Computed values

crystal	symmetry	functional	result
orthorhombic YNi	Cmcm, no. 63	DFT-r2SCAN	theoretical bandgap energy 0.00 eV
monoclinic CsYCd₂Br₈	C2/m, no. 12	r2SCAN+rVV10	mean atomic volume 35.5 A^3/atom
Sc2PuS4	Cmcm	DFT-r2SCAN	largest sphere-integrated spin magnetic moment 5.00 Bohr magnetons
orthorhombic PdGa₂	Cmce, no. 64	DFT-r2SCAN	number of 4d electrons per palladium atom in filled states 9.2; barycentre of the filled part of the Pd 4d band referenced to the Fermi energy -3.88 eV; number of 4s electrons per gallium atom in filled states 1.1; barycentre of the filled part of the Ga 4s band referenced to the Fermi energy -6.35 eV; number of 4p electrons per gallium atom in filled states 1.9; barycentre of the filled part of the Ga 4p band referenced to the Fermi energy -3.68 eV
triclinic Y₂MoO₄(SeO₃)₂	P1̄, no. 2	DFT-r2SCAN	average Bader volume per Y atom 12.2 Å³; average Bader volume per Mo atom 10.2 Å³; average Bader volume per Se atom 13.4 Å³; average Bader volume per O atom 14.0 Å³
orthorhombic LaCrGeO₅	Pbam, no. 55	DFT-HSE06	maximum magnitude of the atomic-sphere moment μ(Cr) 2.43 Bohr magnetons
Ba6TeSe4	Cmcm	r2SCAN+rVV10	number of electrons per f.u. not assigned to any atom 0.23
orthorhombic KAuNpSe₃	Cmcm, no. 63	r2SCAN+rVV10 shifted to the HSE06 gap	theoretical offset of the absorption onset above the band gap 0.44 eV; absorption threshold for vertical transitions at α = 10 μm⁻¹ 2.01 eV; direct absorption coefficient at 589 nm 14 per μm; photovoltaic efficiency limit of a 0.5 μm film from direct optical transitions 19.2 %
monoclinic V₂WO₈	Cm, no. 8	DFT-r2SCAN	binding energy per atom relative to free atoms (SOC included) 5.99 eV per atom
orthorhombic Dy₂Rh₃Si₅	Ibam, no. 72	DFT-r2SCAN	average Bader volume per Dy atom 15.6 Å³; average Bader volume per Rh atom 19.7 Å³; average Bader volume per Si atom 14.4 Å³
monoclinic Sc₃Co₂Ge₄	C2/m, no. 12	DFT-r2SCAN	second-order elastic constant C46 5.1 GPa
rhombohedral Rb₂Ag₂HgCl₆	R3̄m, no. 166	r2SCAN+rVV10 shifted to the HSE06 gap	theoretical offset of the absorption onset above the band gap 0.33 eV; absorption threshold for vertical transitions at α = 10 μm⁻¹ 3.93 eV; direct absorption coefficient at 589 nm 0.00 per μm; photovoltaic efficiency limit of a 0.5 μm film from direct optical transitions 9.4 %
KTbP2O7·2H2O	P21/c	DFT-r2SCAN	mean atomic volume 12.1 A^3/atom
Ba2LaIrO6	C2/m	DFT-r2SCAN	ΔE_f -2.53 eV per atom
NbPtCu	P-6m2	DFT-r2SCAN	average Bader volume per Nb atom 13.2 Å³; average Bader volume per Pt atom 18.9 Å³; average Bader volume per Cu atom 12.3 Å³
NaCrAsO	Pmma	DFT-r2SCAN	Cr NQCC (absolute value) 29.9 MHz; highest Cr NQR frequency 15.3 MHz; EFG V_zz (As) -12.1 ×10²¹ V/m²; asymmetry parameter η of the As EFG tensor 0.86; As NQCC (absolute value) 91.0 MHz; highest As NQR frequency 50.8 MHz